Calculated properties

According to PBEsol, a monolayer of SnSe isostructural with SnS (in a form that is relaxed from a start with the two planes slid opposite ways, and the metals close together between the chalcogens, on the polar form's lattice) (remark: not checked against measurements; it has no polar well) has an energy relative to the polar form of 325.55 meV per 4-atom cell.
According to PBEsol, a monolayer of SnS-type PbGeTe$_{2}$ whose upper sublayer holds Ge and Te and whose lower sublayer holds Pb and Te (in a form that is relaxed from a start with the two planes slid opposite ways, and the metals close together between the chalcogens, on the polar form's lattice) (remark: not checked against measurements) has an energy relative to the polar form of 217.64 meV per 4-atom cell.
At the PBEsol level, PbSnSeTe in SnS-type monolayer form, Sn and Se up, Pb and Te down (zero polar displacement, clamped to the polar-phase cell) (remark: not checked against measurements) shows an energy relative to the polar form of 43.80 meV per 4-atom cell.
According to LDA, an SnS-type monolayer of SiS (in a form that is relaxed from a start with the two planes slid opposite ways, and the metals close together between the chalcogens, on the polar form's lattice) (remark: not checked against measurements; the gap closes away from the polar form, so it's sensitive to the k-mesh; the gap closes, so it's sensitive to the k-mesh) has an energy relative to the polar form of -723.14 meV per 4-atom cell.
According to PBEsol, Janus monolayer Si$_{2}$STe of SnS type with Si–S in the top sublayer and Si–Te in the bottom sublayer (diagonally polarized form, fully relaxed) (remark: not checked against measurements; the gap closes away from the polar form, so it's sensitive to the k-mesh; the gap closes, so it's sensitive to the k-mesh) has an energy relative to the polar form of 40.47 meV per 4-atom cell.
At the r2SCAN level, an SnS-type monolayer of SnSiSSe (Si and Se above, Sn and S below) (in a form that is relaxed from a start with the two planes slid opposite ways, and the metals close together between the chalcogens, on the polar form's lattice) (remark: not checked against measurements; the gap closes away from the polar form, so it's sensitive to the k-mesh) shows an energy relative to the polar form of -281.35 meV per 4-atom cell.
According to r2SCAN+rVV10, Janus monolayer Sn$_{2}$SeTe of SnS type with Sn–Se in the top sublayer and Sn–Te in the bottom sublayer (lowest of a structure search in a 2×2 supercell, clamped to the polar lattice, symmetry P1) (remark: not checked against measurements; only roughly relaxed, and may have returned to the polar or another known form) has an energy relative to the polar form of 12.00 meV per 4-atom cell, a magnitude of the electrostatic potential step across it of 0.01 V and a thickness between its outer atomic planes of 2.91 Å.
According to r2SCAN, Janus monolayer Ge$_{2}$STe of SnS type with Ge–S in the top sublayer and Ge–Te in the bottom sublayer (paraelectric phase, fully relaxed) (remark: not checked against measurements; the gap closes away from the polar form, so it's sensitive to the k-mesh) has an energy relative to the polar form of 259.09 meV per 4-atom cell.
At the r2SCAN level, SnGeSSe in SnS-type monolayer form, Ge and S up, Sn and Se down (zero polar displacement, clamped to the polar-phase cell) (remark: not checked against measurements) shows an energy relative to the polar form of 758.50 meV per 4-atom cell.
According to r2SCAN+rVV10, an SnS-type monolayer of Ge2SSe (Ge and S above, Ge and Se below) (in a form with no polar shift, on the polar form's lattice) (remark: not checked against measurements; the gap closes away from the polar form, so it's sensitive to the k-mesh) has an energy relative to the polar form of 757.12 meV per 4-atom cell.
At the HSE06 on r2SCAN+rVV10 geometries level, SnSiSeTe in SnS-type monolayer form, Si and Se up, Sn and Te down (zero polar displacement, clamped to the polar-phase cell) (remark: not checked against measurements) shows an energy relative to the polar form of 928.56 meV per 4-atom cell.
According to r2SCAN, a monolayer of SnS-type PbGeSe$_{2}$ whose upper sublayer holds Ge and Se and whose lower sublayer holds Pb and Se (paraelectric phase, fully relaxed) (remark: not checked against measurements) has an energy relative to the polar form of 159.50 meV per 4-atom cell.